Bi2RuFeO6 (R3, No. 146), -0.8% [0001] uniaxial strain | DFT (PBEsol) (remark: doubtful) | E(ε) − E(0): 0.158 meV atom⁻¹ | uniaxial stress (+ tensile, − compressive): -0.479 GPa
Co2PtNiSi4 (Pm, No. 6), (001) biaxial strain, ε = -2% | MACE-MPA-0 (machine-learned potential) | E(ε) − E(0): 9.224 meV atom⁻¹ | average in-plane stress (σxx + σyy)/2 (tensile > 0): -5.954 GPa
NbWS3Se (C2/m, No. 12), (100) biaxial strain, ε = -0.75% | PBE+D3(BJ) | E(ε) − E(0): 1.753 meV atom⁻¹ | average in-plane stress (σxx + σyy)/2 (tensile > 0): -1.784 GPa
Zn4ZrSb2As2 (P4/mmm, No. 123), (001) biaxial strain, ε = -1.5% | r2SCAN meta-GGA (remark: doubtful) | E(ε) − E(0): 3.686 meV atom⁻¹
Ti3V2CN4 (R-3m, No. 166), -2.4% [11-20] uniaxial strain | MACE-MPA-0 (machine-learned potential) | E(ε) − E(0): 5.050 meV atom⁻¹ | uniaxial stress (+ tensile, − compressive): -7.337 GPa
In2Ga3AlP6 (Cm, No. 8), -1.5% [010] uniaxial strain | GFN1-xTB (tight binding) | E(ε) − E(0): 1.629 meV atom⁻¹ | uniaxial stress (+ tensile, − compressive): -1.509 GPa
tetragonal molybdenum monoboride, +1% [110] uniaxial strain | PET-MAD-S 1.6 (machine-learned potential) | E(ε) − E(0): 1.415 meV atom⁻¹ | uniaxial stress (+ tensile, − compressive): 4.377 GPa
SiGe7 (Amm2, No. 38), +2% [010] uniaxial strain | DFT-LDA | E(ε) − E(0): 3.388 meV atom⁻¹ | uniaxial stress (+ tensile, − compressive): 2.236 GPa